C6H6LaNO8S [P-1] by r2SCAN+rVV10 => electron mass (at 6° from c) 3.5 m_e, electron mass (at 23° from a) 23 m_e
Al4SnSe7 [Pc] by r2SCAN+rVV10 => electron mass (at 4° from a) 0.30 m_e, electron mass (along b) 1.3 m_e, electron mass (at 4° from the normal to the ab plane) 1.4 m_e
Ba2Lu2O5 [P4/mmm] by DFT (r2SCAN) => electron mass (in the ab plane) 0.76 m_e, electron mass (along c) 0.64 m_e
RbKTeSe4 [Cm] by r2SCAN+rVV10 => electron mass (at 20° from [101]) 0.18 m_e, electron mass (at 21° from [10−1]) 2.3 m_e, electron mass (along b) 3.5 m_e
CsKMnI4 [P21/m] by r2SCAN+U+rVV10 => electron mass (at 7° from [10−1]) 13 m_e, electron mass (along b) 24 m_e, electron mass (at 22° from the normal to the bc plane) 27 m_e
BaAg2S2 [P-3m1] by DFT (r2SCAN) => electron mass (in the ab plane) 0.22 m_e, electron mass (along c) 0.25 m_e
C5H10F2N2 [C2/c] by r2SCAN+rVV10 => electron mass (at 9° from [10−1]) 0.99 m_e, electron mass (at 8° from [101]) 3.7 m_e, electron mass (along b) 5.9 m_e
CaAs2S4 [P1] by r2SCAN+rVV10 => electron mass (at 5° from a) 0.14 m_e, electron mass (at 6° from the normal to the ac plane) 1.1 m_e, electron mass (at 10° from the normal to the ab plane) 2.0 m_e
C10H8Cl3NOS [P-1] by r2SCAN+rVV10 => electron mass (at 27° from the normal to the bc plane) 1.9 m_e, electron mass (at 8° from [1−1−1]) 3.4 m_e, electron mass (at 10° from [01−1]) 26 m_e
CsSeS [P-1] by r2SCAN+rVV10 => electron mass (at 7° from a) 0.46 m_e, electron mass (at 15° from the normal to the ac plane) 2.7 m_e, electron mass (normal to the ab plane) 33 m_e
Cs2GeH4 [P21/m] by r2SCAN+rVV10 => electron mass (along b) 0.77 m_e, electron mass (along a) 0.85 m_e, electron mass (normal to the ab plane) 1.2 m_e
CrPaO4 [Pbcn] by r2SCAN+U => electron mass (along a) 21 m_e, electron mass (along c) 43 m_e